formula; system; functional; remark; result
initially bare Ir(111), after adsorbing 3.9 H per nm²; 0.76 nm² cell; r2SCAN+rVV10; -; "initial mean Bader charge of surface Ir later bonded to 1 added H -0.07 e; final-state mean Bader charge of surface iridium bonded to 1 added H 0.00 e; mean d(Ir–Ir) of intact back bonds, pre-modification, surface Ir receiving 1 added H 2.699 Å; ⟨d(Ir–Ir)⟩ of the intact back bonds after modification for surface Ir bonded to 1 of the added H atoms 2.725 Å"
(2×1) Si(100) with Cl on every dimer atom, one each, after 1.7 nm⁻² of the Cl is displaced by F; 1.18 nm^2 surface supercell; r2SCAN+rVV10; -; "initial mean Bader charge of surface Si later bonded to 1 added F 0.74 e; final-state mean Bader charge of surface silicon bonded to 1 added F 0.90 e; mean d(Si–Si) of intact back bonds, pre-modification, surface Si receiving 1 added F 2.377 Å; ⟨d(Si–Si)⟩ of the intact back bonds after modification for surface Si bonded to 1 of the added F atoms 2.376 Å"
initially bare AlN(10-10), after replacing 2.2 N per nm² by 3 Cl each; 0.93 nm² cell; r2SCAN+rVV10; -; "initial mean Bader charge of surface Al later bonded to 1 added Cl 2.45 e; final-state mean Bader charge of surface aluminum bonded to 1 added Cl 2.49 e; ⟨d(Al–N)⟩ of the intact back bonds before modification for surface Al bonded to 1 of the added Cl atoms 1.837 Å; average backbond length to N after the modification for surface Al bound to 1 of the added Cl (intact backbonds only) 1.873 Å"
anatase TiO2(101) following replacement of oxygen by chlorine on the bare surface, 5.2 O/nm² removed and 2 Cl added per O; 1.16 nm^2 surface supercell; r2SCAN+rVV10; -; "initial mean Bader charge of surface Ti later bonded to 1 added Cl 2.34 e; final-state mean Bader charge of surface titanium bonded to 1 added Cl 2.32 e; ⟨d(Ti–O)⟩ of the intact back bonds before modification for surface Ti bonded to 1 of the added Cl atoms 1.999 Å; average backbond length to O after the modification for surface Ti bound to 1 of the added Cl (intact backbonds only) 1.927 Å"
structurally rearranged, initially clean (001) face of monoclinic HfO2 that has adsorbed 2.8 HBr molecules per square nanometer; 1.05 nm^2 surface supercell; r2SCAN+rVV10; -; "initial mean Bader charge of surface Hf later bonded to 1 added Br 2.65 e; final-state mean Bader charge of surface hafnium bonded to 1 added Br 2.66 e; ⟨d(Hf–O)⟩ of the intact back bonds before modification for surface Hf bonded to 1 of the added Br atoms 2.077 Å; average backbond length to O after the modification for surface Hf bound to 1 of the added Br (intact backbonds only) 2.119 Å"
hydroxylated α-Al2O3(0001), with 15.3 bridging OH per nm², after replacing 15.3 OH per nm² by Cl; 1.37 nm² cell; r2SCAN+rVV10; a rebuilt layer, which a real surface needn't reach; "pre-modification mean Bader charge, lifted surface Al bonded to 5 added Cl 2.60 e; mean Bader charge on the modified surface, lifted Al bonded to 5 added Cl 2.48 e"
(10-10) face of wurtzite-phase ZnO, initially adsorbate-free, following hydrogen uptake of 11.9 atoms/nm²; 1.34 nm^2 surface supercell; r2SCAN+rVV10; -; "initial mean Bader charge of surface O later bonded to 1 added H -1.24 e; final-state mean Bader charge of surface oxygen bonded to 1 added H -1.26 e; ⟨d(O–Zn)⟩ of the intact back bonds before modification for surface O bonded to 1 of the added H atoms 1.885 Å; average backbond length to Zn after the modification for surface O bound to 1 of the added H (intact backbonds only) 2.044 Å"
Si0.5Ge0.5(100)-(2×1) precovered with 1 ML Cl (one per dimer atom), after adsorptive uptake of 13.1 O/nm²; 1.23 nm^2 surface supercell; r2SCAN+rVV10; "a rebuilt layer, which a real surface needn't reach; one random arrangement of the alloy"; "pre-modification mean Bader charge, lifted surface Si bonded to 3 added O 0.56 e; mean Bader charge on the modified surface, lifted Si bonded to 3 added O 3.00 e"
(10-10)-oriented β-Si3N4 with HCl adsorbed on its bare surface to an areal density of 0.8 nm⁻²; 1.32 nm^2 surface supercell; r2SCAN+rVV10; a rebuilt layer, which a real surface needn't reach; "initial mean Bader charge of surface Si later bonded to 1 added Cl 3.12 e; final-state mean Bader charge of surface silicon bonded to 1 added Cl 3.19 e; ⟨d(Si–N)⟩ of the intact back bonds before modification for surface Si bonded to 1 of the added Cl atoms 1.644 Å; average backbond length to N after the modification for surface Si bound to 1 of the added Cl (intact backbonds only) 1.719 Å"
hydroxylated (0001) surface of α-quartz SiO2, initially with 9.7 geminal silanol groups nm⁻², after adsorbing 4.2 HF nm⁻²; 1.44 nm^2 surface supercell; r2SCAN+rVV10; a rebuilt layer, which a real surface needn't reach; "pre-modification mean Bader charge, lifted surface O bonded to 1 added H -1.49 e; mean Bader charge on the modified surface, lifted O bonded to 1 added H -1.22 e"
initially clean monoclinic ZrO2(-111) with 5.3 × 10¹⁴ O atoms per cm² replaced, each by 2 F atoms; 1.33 nm^2 surface supercell; r2SCAN+rVV10; -; "initial mean Bader charge of surface Zr later bonded to 2 added F 2.65 e; final-state mean Bader charge of surface zirconium bonded to 2 added F 2.72 e; ⟨d(Zr–O)⟩ of the intact back bonds before modification for surface Zr bonded to 2 of the added F atoms 2.155 Å; average backbond length to O after the modification for surface Zr bound to 2 of the added F (intact backbonds only) 2.150 Å"
fluorinated MgO(111), with 13.1 bridging F per nm², after replacing 3.3 O per nm² by 2 F each; 0.92 nm² cell; r2SCAN+rVV10; a rebuilt layer, which a real surface needn't reach; "pre-modification mean Bader charge, lifted surface Mg bonded to 2 added F 1.76 e; mean Bader charge on the modified surface, lifted Mg bonded to 2 added F 1.80 e; mean length of the intact back bonds to F before the modification (lifted surface Mg bonded to 2 F of the added atoms) 1.964 Å; mean length of the intact back bonds to F after the modification (lifted surface Mg bonded to 2 F of the added atoms) 1.995 Å"
TiN(100) + 5.6 H/nm² (adsorbed on the bare surface); 0.71 nm^2 surface supercell; r2SCAN+rVV10; a rebuilt layer, which a real surface needn't reach; "initial mean Bader charge of surface N later bonded to 2 added H -1.78 e; final-state mean Bader charge of surface nitrogen bonded to 2 added H -1.34 e; ⟨d(N–Ti)⟩ of the intact back bonds before modification for surface N bonded to 2 of the added H atoms 2.116 Å; average backbond length to Ti after the modification for surface N bound to 2 of the added H (intact backbonds only) 2.181 Å"
initially bare NiAl(110), after adsorbing 4.3 Br per nm²; 0.92 nm² cell; r2SCAN+rVV10; -; "initial mean Bader charge of surface Al later bonded to 1 added Br 1.51 e; final-state mean Bader charge of surface aluminum bonded to 1 added Br 1.82 e; ⟨d(Al–Ni)⟩ of the intact back bonds before modification for surface Al bonded to 1 of the added Br atoms 2.508 Å; average backbond length to Ni after the modification for surface Al bound to 1 of the added Br (intact backbonds only) 2.477 Å"
copper (110) surface, bare before adsorption, with 16.7 × 10¹⁴ Br atoms/cm² adsorbed; 0.72 nm^2 surface supercell; r2SCAN+rVV10; a rebuilt layer, which a real surface needn't reach; "pre-modification mean Bader charge, lifted surface Cu bonded to 4 added Br 0.00 e; mean Bader charge on the modified surface, lifted Cu bonded to 4 added Br 0.70 e"
GaN(0001) having three Ga–OH and one Ga–H2O per four top-layer Ga atoms, with 1.0 Ga–OH per nm² then converted to Ga–Br; 1.05 nm^2 surface supercell; r2SCAN+rVV10; "the polar slab has an unscreened field; the starting surface has a lower form"; "initial mean Bader charge of surface Ga later bonded to 1 added Br 1.74 e; final-state mean Bader charge of surface gallium bonded to 1 added Br 1.60 e; ⟨d(Ga–N)⟩ of the intact back bonds before modification for surface Ga bonded to 1 of the added Br atoms 1.950 Å; average backbond length to N after the modification for surface Ga bound to 1 of the added Br (intact backbonds only) 1.944 Å"
platinum (111) surface, bare before adsorption, with 5.0 × 10¹⁴ O atoms/cm² adsorbed; 0.80 nm^2 surface supercell; r2SCAN+rVV10; r2SCAN+rVV10's magnetism here may be an artefact; "initial mean Bader charge of surface Pt later bonded to 1 added O -0.05 e; final-state mean Bader charge of surface platinum bonded to 1 added O 0.24 e; mean d(Pt–Pt) of intact back bonds, pre-modification, surface Pt receiving 1 added O 2.782 Å; ⟨d(Pt–Pt)⟩ of the intact back bonds after modification for surface Pt bonded to 1 of the added O atoms 2.786 Å"
initially clean bixbyite In2O3(111) with 2.3 adsorbed H atoms per nm²; 1.78 nm^2 surface supercell; r2SCAN+rVV10; electrons probably enter the slab's conduction band, so it's sensitive to the cell and method; "initial mean Bader charge of surface O later bonded to 1 added H -1.24 e; final-state mean Bader charge of surface oxygen bonded to 1 added H -1.26 e; ⟨d(O–In)⟩ of the intact back bonds before modification for surface O bonded to 1 of the added H atoms 2.136 Å; average backbond length to In after the modification for surface O bound to 1 of the added H (intact backbonds only) 2.313 Å"
fluorine-terminated rutile SnO2(110) (terminal F: 4.7 nm⁻², bridging F: 4.7 nm⁻²) after O → 2 F substitution at 2.3 sites/nm²; 1.29 nm^2 surface supercell; r2SCAN+rVV10; "a rebuilt layer, which a real surface needn't reach; sensitive to the slab's thickness"; "initial mean Bader charge of surface Sn later bonded to 1 added F 2.65 e; final-state mean Bader charge of surface tin bonded to 1 added F 2.68 e; average intact back-bond distance to F and O prior to modification, for surface Sn subsequently coordinated by 1 added F 2.074 Å; mean interatomic distance along the retained back-bonds between surface Sn bound to 1 newly introduced F and its F and O neighbours, following modification 2.056 Å"
hydroxylated β-Ga2O3(010) (initially 5.8 terminal and 5.8 bridging OH/nm²) with 8.7 OH/nm² replaced by F; 1.37 nm^2 surface supercell; r2SCAN+rVV10; a rebuilt layer, which a real surface needn't reach; "initial mean Bader charge of surface Ga later bonded to 2 added F 1.98 e; final-state mean Bader charge of surface gallium bonded to 2 added F 2.07 e; ⟨d(Ga–O)⟩ of the intact back bonds before modification for surface Ga bonded to 2 of the added F atoms 1.943 Å; average backbond length to O after the modification for surface Ga bound to 2 of the added F (intact backbonds only) 1.938 Å"
monolayer MoS2 with 5.7 S atoms per nm² each replaced by 2 O; 1.40 nm^2 surface supercell; r2SCAN+rVV10; a rebuilt layer, which a real surface needn't reach; "initial mean Bader charge of surface Mo later bonded to 1 added O 1.33 e; final-state mean Bader charge of surface molybdenum bonded to 1 added O 1.46 e; ⟨d(Mo–S)⟩ of the intact back bonds before modification for surface Mo bonded to 1 of the added O atoms 2.403 Å; average backbond length to S after the modification for surface Mo bound to 1 of the added O (intact backbonds only) 2.418 Å"
rearranged form of bare C54-TiSi2(001), after adsorbing 15.3 Cl per nm²; 1.57 nm^2 surface supercell; r2SCAN+rVV10; a rebuilt layer, which a real surface needn't reach; "pre-modification mean Bader charge, lifted surface Ti bonded to 5 added Cl 1.25 e; mean Bader charge on the modified surface, lifted Ti bonded to 5 added Cl 1.87 e; mean bond length before surface treatment for the retained back bonds to silicon of a lifted surface titanium atom binding 5 added Cl 2.628 Å; average length of the intact Ti–Si back bonds after surface modification (lifted surface Ti bonded to 5 added Cl) 2.592 Å"
aluminum (111) surface, bare before adsorption, with 4.8 × 10¹⁴ I atoms/cm² adsorbed; 0.83 nm^2 surface supercell; r2SCAN+rVV10; -; "initial mean Bader charge of surface Al later bonded to 1 added I 0.01 e; final-state mean Bader charge of surface aluminum bonded to 1 added I 0.32 e; mean d(Al–Al) of intact back bonds, pre-modification, surface Al receiving 1 added I 2.833 Å; ⟨d(Al–Al)⟩ of the intact back bonds after modification for surface Al bonded to 1 of the added I atoms 2.853 Å"
RuAl(110) + 8.0 I/nm² (adsorbed on the bare surface); 1.00 nm^2 surface supercell; r2SCAN+rVV10; r2SCAN+rVV10's magnetism here may be an artefact; "initial mean Bader charge of surface Al later bonded to 1 added I 1.72 e; final-state mean Bader charge of surface aluminum bonded to 1 added I 2.04 e; ⟨d(Al–Ru)⟩ of the intact back bonds before modification for surface Al bonded to 1 of the added I atoms 2.574 Å; average backbond length to Ru after the modification for surface Al bound to 1 of the added I (intact backbonds only) 2.553 Å"